DFT results

sodium selenate (Na2SeO4) (Fddd, no. 70), neutral Se vacancy (V_Se), cell size N_atoms = 28; DFT (PBE); cell spin magnetic moment: 6 μ_B; largest local magnetic moment (spin contribution): 1.225 μ_B
GaAl2B2N5 (Cm), Mg substituting for Al (site 1 of 2), 25% Mg; WC (remark: doubtful); cell spin magnetic moment: 0.340 μ_B; largest local magnetic moment (spin contribution): 0.052 μ_B
BST50 (BaSrTi2O6) (Pmm2, no. 25), substitutional F impurity at the O site (F_O) (site 2 of 4), x_F = 16.7%; DFT (PBEsol) (remark: doubtful); cell spin magnetic moment: 0.440 μ_B; largest local magnetic moment (spin contribution): 0.206 μ_B
byströmite (magnesium antimonate), neutral Mg vacancy (V_Mg), cell size N_atoms = 36; DFT-LDA (remark: doubtful: the moment doesn't fit the electron count, so bands are partly filled on this k-mesh); cell spin magnetic moment: 0.985 μ_B; largest local magnetic moment (spin contribution): 0.300 μ_B
BaSr2Ti3O9 (P4/mmm, no. 123), neutral Ti vacancy (V_Ti) (site 1 of 2), cell size N_atoms = 30; r2SCAN meta-GGA; cell spin magnetic moment: 3.961 μ_B
InGa2AlO6 (R3, no. 146), substitutional Pb impurity at the Al site (Pb_Al), 1 of 4 replaced; DFT (PBEsol); cell spin magnetic moment: 0.925 μ_B; largest local magnetic moment (spin contribution): 0.228 μ_B
WMoSe3Te (P3m1, no. 156), neutral W vacancy (V_W), cell size N_atoms = 24; PBE+D3(BJ) (remark: doubtful: the moment doesn't fit the electron count, so bands are partly filled on this k-mesh); cell spin magnetic moment: 1.695 μ_B; largest local magnetic moment (spin contribution): 0.232 μ_B
aluminum arsenide (AlAs), neutral Al antisite on the As site (Al_As), cell size N_atoms = 32; DFT (PBEsol) (remark: doubtful: the moment doesn't fit the electron count, so bands are partly filled on this k-mesh); cell spin magnetic moment: 1.808 μ_B; largest local magnetic moment (spin contribution): 0.133 μ_B
SnSi5C6 (P3m1, no. 156), neutral Si vacancy (V_Si) (site 5 of 5), cell size N_atoms = 36; DFT (PBE) (remark: doubtful: the moment doesn't fit the electron count, so bands are partly filled on this k-mesh); cell spin magnetic moment: 1.285 μ_B; largest local magnetic moment (spin contribution): 0.174 μ_B
H4CoO2Cl2 (C2/m, no. 12), substitutional Te impurity at the Cl site (Te_Cl), x_Te = 25%; WC (remark: doubtful: the moment doesn't fit the electron count, so bands are partly filled on this k-mesh); cell spin magnetic moment: 4.814 μ_B; largest local magnetic moment (spin contribution): 2.220 μ_B
MoSeTe (P-6m2, no. 187), neutral Mo antisite on the Te site (Mo_Te), cell size N_atoms = 24; DFT (PBE) (remark: doubtful); cell spin magnetic moment: 0.251 μ_B; largest local magnetic moment (spin contribution): 0.170 μ_B
GeSb2Se4, substitutional As impurity at the Se site (As_Se) (next to 3 Sb) in a sheet, in-plane strain εxx = εyy = +2.4%, 6.25% As; rev-vdW-DF2 (remark: doubtful); cell spin magnetic moment: 0.999 μ_B
ordered GaSe0.5S0.5 (P63mc, no. 186), substitutional P impurity at the S site (P_S), 1-in-8 doping, with -1.5% equibiaxial strain parallel to (0001); PBE+D3(BJ) (remark: doubtful: the moment doesn't fit the electron count, so bands are partly filled on this k-mesh); cell spin magnetic moment: 0.556 μ_B; largest local magnetic moment (spin contribution): 0.064 μ_B
Li2CuO2 (Immm), F substituting for O, 25% F; r2SCAN meta-GGA; cell spin magnetic moment: 1 μ_B; largest local magnetic moment (spin contribution): 0.350 μ_B
matlockite-type PbFBr, substitutional S impurity at the Br site (S_Br), 1 of 8 replaced; DFT (PBEsol); cell spin magnetic moment: 1 μ_B; largest local magnetic moment (spin contribution): 0.610 μ_B
HfSnSi2O8 (Cmm2, no. 35), substitutional Cl impurity at the O site (Cl_O) (site 4 of 4), 1 of 16 replaced; DFT (PBE) (remark: doubtful); cell spin magnetic moment: 0.250 μ_B; largest local magnetic moment (spin contribution): 0.096 μ_B
Sc6InAlN8 (Pmmm), neutral Sc vacancy (site 3 of 3), 32-atom cell; DFT (PBE) (remark: doubtful); cell spin magnetic moment: 0.910 μ_B
corundum vanadium sesquioxide (R-3c, no. 167), neutral vanadium vacancy (Vac_V), cell size N_atoms = 40; HSE06 hybrid DFT; cell spin magnetic moment: 27 μ_B; largest local magnetic moment (spin contribution): 1.516 μ_B
alpha-cristobalite SiO2 (P41212), Ga substituting for Si, 1 in 8; DFT (PBE); cell spin magnetic moment: 1 μ_B; largest local magnetic moment (spin contribution): 0.086 μ_B
CuAlCr4S8 (I-4m2, no. 119), substitutional Co impurity at the Cr site (Co_Cr), 1 of 8 replaced; DFT-LDA; cell spin magnetic moment: 21 μ_B; largest local magnetic moment (spin contribution): 3.217 μ_B
RbO3Cl (R3m), neutral Cl vacancy, 35-atom cell; DFT (PBE); cell spin magnetic moment: 1.001 μ_B; largest local magnetic moment (spin contribution): 0.337 μ_B
MgCd2Se3 (P3m1, no. 156), substitutional P impurity at the Se site (P_Se) (next to 4 Cd), 1 of 12 replaced; r2SCAN meta-GGA (remark: doubtful: the moment doesn't fit the electron count, so bands are partly filled on this k-mesh); cell spin magnetic moment: 0.777 μ_B; largest local magnetic moment (spin contribution): 0.185 μ_B
Li2TiF6 (P42/mnm), Bi substituting for Ti, 1 in 4; DFT (PBE); cell spin magnetic moment: 1 μ_B; largest local magnetic moment (spin contribution): 0.132 μ_B
ε-gallium selenide, substitutional Fe impurity at the Ga site (Fe_Ga) (site 2 of 2), 1 of 16 replaced; r2SCAN+D3(BJ) (remark: doubtful: the moment doesn't fit the electron count, so bands are partly filled on this k-mesh); cell spin magnetic moment: 4.898 μ_B; largest local magnetic moment (spin contribution): 3.619 μ_B